Compound	Symmetry	Case	Theory	Remark	Result
rhombohedral SnSi6C7	R3m	+3% axial strain in the [11-20] direction	GFN1-xTB (tight binding)	-	hole mass (harmonic mean over directions) 1.760 m_e
hexagonal NbBiC2	P6_3mc	at a pressure of 1 GPa	PBE+D3(BJ)	doubtful: the gap is so narrow that the bands may be inverted	hole mass (harmonic mean over directions) 0.327 m_e
rock-salt sodium hydride	-	-2.4% axial strain in the [001] direction	TPSS	doubtful	hole mass (harmonic mean over directions) 1.516 m_e
monoclinic Ag2KCs3As2	Pm	-	DFT (PBE)	doubtful	hole mass (harmonic mean over directions) 1.745 m_e
monoclinic zinc selenate	P2/c	-	DFT (PBE)	doubtful	hole mass (harmonic mean over directions) 1.376 m_e
orthorhombic HfP2S6	Fdd2	(001) in-plane biaxial strain of -1%	TPSS	-	hole mass (harmonic mean over directions) 1.599 m_e
cubic Ta2LiCsO6	Fm-3m	-	DFT (PBEsol)	doubtful	hole mass (harmonic mean over directions) 1.512 m_e
Ba10As5ClBr4	R-3m	-	RPBE	doubtful	hole mass (harmonic mean over directions) 1.570 m_e
trigonal Ge2Sc2Te5	P-3m1	-	rev-vdW-DF2	-	hole mass (harmonic mean over directions) 1.108 m_e
monoclinic SnSiO4	C2	(010) in-plane biaxial strain of -2.4%	mBJ	-	hole mass (harmonic mean over directions) 3.617 m_e
orthorhombic Mn2SeSO8	Amm2	(001) in-plane biaxial strain of +1%	DFT (PBE)	-	hole mass (harmonic mean over directions) 1.171 m_e; largest spin moment on one atom 4.511 μB; energy relative to the unstrained cell 0.678 meV/atom; mean in-plane stress, positive in tension 1.088 GPa
monoclinic Zn5Mg3O8	Cm	-	DFT (PBEsol)	-	hole mass (harmonic mean over directions) 0.707 m_e
tetragonal Sn2Ba3	P4_32_12	-	r2SCAN meta-GGA	-	hole mass (harmonic mean over directions) 0.858 m_e
tetragonal Sn2InCuP4	I-4	-	DFT (PBE)	doubtful: the gap is so narrow that the bands may be inverted	hole mass (harmonic mean over directions) 0.073 m_e
tetragonal Mg2CsRbF6	P4/mmm	-	r2SCAN meta-GGA	doubtful	hole mass (harmonic mean over directions) 2.135 m_e
rhombohedral AlBiO3	R3c	-2.4% axial strain in the [0001] direction	vdW-DF2	-	hole mass (harmonic mean over directions) 1.219 m_e
KAlGeO4	P31c	-	rSCAN	doubtful	hole mass (harmonic mean over directions) 2.230 m_e
orthorhombic GeSiO4	Imm2	at a pressure of 2.5 GPa	GLLB-SC	doubtful	hole mass (harmonic mean over directions) 2.293 m_e
orthorhombic TaPb2ScO6	Amm2	(100) in-plane biaxial strain of +3%	DFT (PBE)	-	hole mass (harmonic mean over directions) 0.661 m_e; energy relative to the unstrained cell 9.394 meV/atom; mean in-plane stress, positive in tension 3.363 GPa
rhombohedral magnesia	R-3m	(0001) in-plane biaxial strain of +1.5%, no out-of-plane cell relaxation	DFT (PBEsol)	doubtful	hole mass (harmonic mean over directions) 1.270 m_e
monoclinic ZnCd6S7	Cm	-	DFT (PBEsol)	-	hole mass (harmonic mean over directions) 0.291 m_e
tetragonal HZO	P-4m2	-	DFT (PBE)	doubtful	hole mass (harmonic mean over directions) 1.587 m_e
LaCuOS	P4/nmm	+1.5% biaxial strain in the (110) plane	PW91	-	hole mass (harmonic mean over directions) 0.847 m_e
orthorhombic scandium niobate	Cmmm	-	LAK	-	hole mass (harmonic mean over directions) 2.155 m_e